First-principles data

With r²SCAN, we obtain for Cr2Ru5 (C2/c) a chromium 3d occupation number per atom of 4.9, a band center ε_3d − EF of occupied Cr states of -2.06 eV, a ruthenium 4d occupation number per atom of 7.2 and a band center ε_4d − EF of occupied Ru states of -2.99 eV.
Calculations on Rb2NaGeBr5 (Cmc21) with r2SCAN+rVV10 yield a rubidium 4p occupation number per atom of 6.0, a normalized first moment of the occupied Rb 4p projected density of states about the VBM of -10.17 eV, a germanium 4s occupation number per atom of 1.9, a normalized first moment of the occupied Ge 4s projected density of states about the VBM of -6.60 eV, a germanium 4p occupation number per atom of 1.6 and a bromine 4p occupation number per atom of 5.6.
With r²SCAN, we obtain for ordered Ba0.25Sr0.75 (#123) a barium 5p occupation number per atom of 6.0 and a band center ε_5p − EF of occupied Ba states of -14.59 eV.
Calculations on PdRuY2 (#225) with r²SCAN yield an yttrium 4d occupation number per atom of 2.0, a band center ε_4d − EF of occupied Y states of -2.15 eV, a ruthenium 4d occupation number per atom of 7.6, a band center ε_4d − EF of occupied Ru states of -1.51 eV, a palladium 4d occupation number per atom of 9.3 and a band center ε_4d − EF of occupied Pd states of -3.40 eV.
Calculations on Rb3AuBrCl (P21/m) with r2SCAN+rVV10 yield a rubidium 4p occupation number per atom of 6.0, a normalized first moment of the occupied Rb 4p projected density of states about the VBM of -9.86 eV, a gold 5d occupation number per atom of 10, a normalized first moment of the occupied Au 5d projected density of states about the VBM of -1.13 eV, a bromine 4p occupation number per atom of 5.8 and a normalized first moment of the occupied Br 4p projected density of states about the VBM of -1.09 eV.
With r2SCAN+rVV10, we obtain for PaTe2Br2 (#12) a protactinium 6d occupation number per atom of 2.6, a protactinium 5f occupation number per atom of 1.8, a band center ε_5f − EF of occupied Pa states of -1.57 eV, a tellurium 5s occupation number per atom of 1.8, a band center ε_5s − EF of occupied Te states of -11.14 eV and a tellurium 5p occupation number per atom of 4.1.
Calculations on SrTlPO4 (#11) with r2SCAN+rVV10 yield a thallium 6s occupation number per atom of 1.9, a normalized first moment of the occupied Tl 6s projected density of states about the VBM of -2.32 eV, a thallium 6p occupation number per atom of 0.5, a normalized first moment of the occupied Tl 6p projected density of states about the VBM of -2.28 eV, a phosphorus 3p occupation number per atom of 1.0 and a normalized first moment of the occupied P 3p projected density of states about the VBM of -4.40 eV.
Calculations on Cu4Ti3Si4 (#71) with r²SCAN yield a titanium 3d occupation number per atom of 3.0, a band center ε_3d − EF of occupied Ti states of -2.01 eV, a copper 3d occupation number per atom of 9.7, a band center ε_3d − EF of occupied Cu states of -4.38 eV, a silicon 3p occupation number per atom of 3.4 and a band center ε_3p − EF of occupied Si states of -4.03 eV.
Calculations on SnPd2Y2 (#65) with r²SCAN yield an yttrium 4d occupation number per atom of 1.9, a band center ε_4d − EF of occupied Y states of -2.47 eV, a palladium 4d occupation number per atom of 9.3, a band center ε_4d − EF of occupied Pd states of -3.40 eV, a tin 5s occupation number per atom of 1.4 and a band center ε_5s − EF of occupied Sn states of -7.57 eV.
With r2SCAN+U, we obtain for Tl-1212 Cu2YBa2TlO7 a thallium 6s occupation number per atom of 1.0, a normalized first moment of the occupied Tl 6s projected density of states about the VBM of -5.13 eV, a thallium 6p occupation number per atom of 0.8, a normalized first moment of the occupied Tl 6p projected density of states about the VBM of -2.22 eV, a barium 5p occupation number per atom of 5.9 and a normalized first moment of the occupied Ba 5p projected density of states about the VBM of -10.71 eV.
With r²SCAN, we obtain for Cr3Sr2As2O2 (#139) an oxygen 2p occupation number per atom of 5.2 and a band center ε_2p − EF of occupied O states of -4.31 eV.
With r²SCAN, we obtain for Ni3Ca2Ba2C5 (#12) a barium 5p occupation number per atom of 6.0, a band center ε_5p − EF of occupied Ba states of -14.26 eV, a nickel 3d occupation number per atom of 8.8, a band center ε_3d − EF of occupied Ni states of -2.04 eV, a carbon 2p occupation number per atom of 3.5 and a band center ε_2p − EF of occupied C states of -4.80 eV.